First-principles data

| crystal | space group | system | theory | remark | result |
|---|---|---|---|---|---|
| Al2O3 on (110) In0.5Ga0.5As | - | mean line of the regular In atoms inside the In0.5Ga0.5As in a stack | HSE06 ΔSCF | one small model of the interface; the alloy is an ordered stand-in | In 3d core-electron binding energy shift (ΔCEBE) from gas-phase InCl3 (vacuum-level reference) to the solid (In0.5Ga0.5As VBM reference) -9.48 eV |
| InAl7N8 | Cm | Fe on Al's site, an ordered alloy, on the 2a site with 4 N neighbours at a mean 1.91 Å | r²SCAN | - | no. of unpaired electrons for defect charge +2 3; no. of unpaired electrons for defect charge +1 4; no. of unpaired electrons for defect charge 0 5; no. of unpaired electrons for defect charge -1 4; m_loc(Fe), q = +2, PAW-sphere projection 2.77 μ_B; m_loc(Fe), q = +1, PAW-sphere projection 3.42 μ_B |
| gas-phase dissociation AlMeI2 → AlMeI + I | - | - | B2GP-PLYP-D3(BJ)//ωB97X-D3(BJ) | not checked against measurements | BDE at 0 K 3.53 eV |
| slab model of the orthorhombic Pca21 HfO2 (011) surface (free-standing, 8 cation layers) | - | c is the polar axis, O adatoms bound as peroxide, 1 per 37 Å² on each surface | one-shot HSE06 on r²SCAN+rVV10 orbitals and geometries | not checked against measurements; it may have no barrier to the lower form; only metastable; the k-mesh can miss a band edge | surface ionization energy at the positive end of the polarization 6.26 eV; ionization potential (IP) of the negative polar face 7.45 eV; E_vac − E_CBM at the positive polar face 1.72 eV; electron affinity of the negative polar surface 2.91 eV; calculated band-gap energy (counting any surface states) 4.5 eV |
| [Fe(NO3)(H2O)5]⁺(aq) | - | octahedral, quintet, ligand bound by 1 O; ligand, in any protonation state: nitrate | ωB97M-V/SMD//B3LYP-D4 with 12 explicit outer waters | - | total IAO charge on the outer water molecules 0.36 e |
| CH3C* adlayer on β-Mo2N(001) (Mo/N termination) | - | cell cross-section 1.08 nm^2 | RPBE//rev-vdW-DF2 | not checked against measurements | average formation energy per adsorbate with respect to CH4 and H2 gases, 0.9 adsorbates/nm² 1.79 eV; average formation energy per adsorbate with respect to CH4 and H2 gases, 1.9 adsorbates/nm² 1.86 eV; average formation energy per adsorbate with respect to CH4 and H2 gases, 2.8 adsorbates/nm² 1.95 eV; average formation energy per adsorbate with respect to CH4 and H2 gases, 4.6 adsorbates/nm² 2.15 eV; average formation energy per adsorbate with respect to CH4 and H2 gases, 5.6 adsorbates/nm² 2.28 eV; average formation energy per adsorbate with respect to CH4 and H2 gases, 6.5 adsorbates/nm² 2.47 eV |
| cobalt disilicide (CoSi2) | Fm-3m | silicon-site silver (AgSi) | PBEsol on r²SCAN geometries | not checked against measurements | solution energy of Ag relative to bulk Ag and bulk Si 2.70 eV |
| a-GaZnO (Ga:Zn = 1:1) | - | O atom (bonded to 1 Ga and 3 Zn; 3.06 Å from the defect) at an O vacancy holding one H (charge +1; as H on metal; the missing O was bonded to 2 Ga and 2 Zn; nearest metals Zn at 1.6 Å, Zn at 1.9 Å, Ga at 3.1 Å, Zn at 3.1 Å and Ga at 3.2 Å) | HSE06 on r²SCAN geometries | such values missed their lab check; a learned potential made the glass; includes a lasting rearrangement of the glass; the sign means little, as η is near 1 | NQCC C_Q for ¹⁷O -2.01 MHz |
| anatase cell of 8 TiO2 units in which calcium replaces 2 of the titanium atoms and 2 oxygen atoms are missing | - | most stable of the configurations tested, unstressed P-1 structure, axes as in ideal anatase with a ≤ b | r²SCAN+rVV10 | not checked against measurements; the anatase cell is probably only metastable; the anatase cell is partly reconstructed | lattice parameter a 3.615 Å; b-axis lattice constant 3.978 Å; lattice parameter c 10.607 Å; V per formula unit 38.07 Å^3; maximum lattice angle deviation from 90° 2.1 ° |
| bare Ru(0001) | - | band of the in-plane vibration of H bonded to three Ru (2 modes per cell) at the reacting site before the step Cl* + H* → HCl (earlier: HCl dissociates at a bond to H), 1.0 nm² cell | GGA-PBEsol | such values missed their lab check in r2SCAN+rVV10 | harmonic vibrational frequency (intensity-weighted average) 822 cm^-1 |
| clean (110) facet of Mo | - | reaction HBpin → C6H12BO2* + H* (by C-H scission; HBpin = pinacolborane), 1.12 nm² slab cell, gas phase at 10 Pa | transition-state theory on optB88-vdW//r²SCAN+rVV10 | r2SCAN+rVV10 missed its lab check on sticking probabilities; with estimated vibrations | log10 of the surface reaction rate constant relative to the adsorbed state, k in s⁻¹, T = 250 °C 6.8 |
| alpha-quartz SiO2 | P3221 | interstitial C, charge +1, spin 1/2, about C1 symmetry, nucleus: O with 2 Si at 1.58 to 1.63 Å, 3.67 Å from the atom with the most spin | r²SCAN on HSE06 geometries | a lower, rearranged state exists; in a test radical the isotropic part was over 25% off the all-electron value | isotropic ¹⁷O HFCC -14.6 MHz; electron–nuclear dipolar coupling constant T for ¹⁷O (A∥ = A_iso + 2T) -3.59 MHz |